* monoclinic Hg₂ReO₅(OH) (Cm): r2SCAN+rVV10 shifted to the HSE06 gap n(589 nm) at 51° from c 1.99, refractive index n at 13° from [100] (λ = 589 nm) 2.05, refractive index nb at 589 nm 2.13
* K4Tc2OCl10 (I4/mmm): r2SCAN+rVV10 shifted to the HSE06 gap RI at 589 nm (polarization ⊥ c) 1.91, real part of the refractive index for E ∥ c at 589 nm 2.15
* triclinic C₁₆H₁₃NO₂ (P1̄): r2SCAN+rVV10 shifted to the HSE06 gap n(589 nm) at 42° from c 1.62, RI at 589 nm (vibration direction 30° from b) 1.93, refractive index n at 7° from [100] (λ = 589 nm) 1.95
* triclinic PtH₂Br₄ (P1̄): r2SCAN+rVV10 shifted to the HSE06 gap refractive index n at 5° from [100] (λ = 589 nm) 2.02, index of refraction at 589 nm almost perpendicular to the ab-plane 2.13, RI at 589 nm (vibration direction 6° from b) 2.35
* monoclinic MgIn₂F₈ (C2/m): r2SCAN shifted to the HSE06 gap index of refraction at 589 nm almost perpendicular to the ab-plane 1.48, refractive index nb at 589 nm 1.49, refractive index n at 3° from [100] (λ = 589 nm) 1.51
* rhombohedral KSnCl₃ (R3c): r2SCAN+rVV10 shifted to the HSE06 gap RI at 589 nm (polarization ⊥ c) 1.96, real part of the refractive index for E ∥ c at 589 nm 1.91
* monoclinic Cs₂Pd(CO₃)₂ (C2/m): r2SCAN shifted to the HSE06 gap real part of the refractive index for E ∥ c at 589 nm 1.64, RI (589 nm, ⊥ bc plane) 1.69, refractive index nb at 589 nm 1.85
* monoclinic CrV₃O₈ (Cm): r2SCAN+U shifted to the HSE06 gap refractive index nb at 589 nm 2.06, RI (589 nm, ⊥ bc plane) 2.56, real part of the refractive index for E ∥ c at 589 nm 2.78
* rhombohedral K₃NpCl₆ (R3̄): r2SCAN+rVV10 shifted to the HSE06 gap RI at 589 nm (polarization ⊥ c) 1.58, real part of the refractive index for E ∥ c at 589 nm 1.60
* C12H14N6Ni (P-1): r2SCAN+rVV10 shifted to the HSE06 gap RI at 589 nm (vibration direction 30° from b) 1.56, refractive index n at 46° from [100] (λ = 589 nm) 1.83, n(589 nm) at 48° from c 1.86
* tetragonal Ce₂O₂Te (I4/mmm): r2SCAN shifted to the HSE06 gap RI at 589 nm (polarization ⊥ c) 2.48, real part of the refractive index for E ∥ c at 589 nm 2.43
* orthorhombic Cs₂CdP₂O₇ (Pnma): r2SCAN shifted to the HSE06 gap refractive index for 589 nm light polarised parallel to the a-axis 1.59, refractive index nb at 589 nm 1.60, real part of the refractive index for E ∥ c at 589 nm 1.60
* tetragonal Ag₂Se (P4/nmm): r2SCAN+rVV10 shifted to the HSE06 gap RI at 589 nm (polarization ⊥ c) 4.15, real part of the refractive index for E ∥ c at 589 nm 3.41
* hexagonal Nd₃NiAlS₇ (P6₃): r2SCAN shifted to the HSE06 gap RI at 589 nm (polarization ⊥ c) 2.56, real part of the refractive index for E ∥ c at 589 nm 2.60
* tetragonal Na₃RuH₇ (P4₂/mnm): r2SCAN shifted to the HSE06 gap RI at 589 nm (polarization ⊥ c) 1.84, real part of the refractive index for E ∥ c at 589 nm 1.85
* K2NiVSe4 (Fddd): r2SCAN+rVV10 shifted to the HSE06 gap refractive index for 589 nm light polarised parallel to the a-axis 2.72, refractive index nb at 589 nm 2.51, real part of the refractive index for E ∥ c at 589 nm 2.55
* BaMnSe3 (C2/c): r2SCAN+rVV10 shifted to the HSE06 gap n(589 nm) at 20° from c 3.37, refractive index nb at 589 nm 2.84, refractive index n at 27° from [100] (λ = 589 nm) 2.99
* orthorhombic Rb₄K₃O₂I₃ (Immm): r2SCAN+rVV10 shifted to the HSE06 gap refractive index for 589 nm light polarised parallel to the a-axis 1.76, refractive index nb at 589 nm 1.81, real part of the refractive index for E ∥ c at 589 nm 1.79
* triclinic C₁₂H₁₅N₅O₈ (P1̄): r2SCAN+rVV10 shifted to the HSE06 gap refractive index n at 40° from [100] (λ = 589 nm) 1.49, n(589 nm) at 36° from c 1.78, RI at 589 nm (vibration direction 40° from b) 2.00
* FeUBr6 (C2/m): r2SCAN+U+rVV10 shifted to the HSE06 gap refractive index nb at 589 nm 1.95, n(589 nm) at 47° from c 2.05, refractive index n at 28° from [100] (λ = 589 nm) 2.06
* RbBi(SO4)2 (R-3): r2SCAN shifted to the HSE06 gap + spin-orbit coupling RI at 589 nm (polarization ⊥ c) 1.77, real part of the refractive index for E ∥ c at 589 nm 1.79
* orthorhombic BaCaZnF₆ (Imma): r2SCAN shifted to the HSE06 gap refractive index for 589 nm light polarised parallel to the a-axis 1.49, refractive index nb at 589 nm 1.52, real part of the refractive index for E ∥ c at 589 nm 1.50
* Li5TcO5 (C2/m): r2SCAN shifted to the HSE06 gap refractive index for 589 nm light polarised parallel to the a-axis 1.55, index of refraction at 589 nm almost perpendicular to the ab-plane 2.14, RI (λ = 589 nm, close to the ac-plane normal) 2.38
* monoclinic Rb₂KCoF₆ (C2/m): r2SCAN+U shifted to the HSE06 gap refractive index (589 nm, nearly ⊥ bc plane) 1.48, refractive index nb at 589 nm 1.49, n(589 nm) at 9° from c 1.50